compound; symmetry; system; theory; electron affinity (EA) [eV]
K2HgGeSe4 (100) surface; I-42m, tetragonal; 7.9 Å film; DFT-r2SCAN; 3.41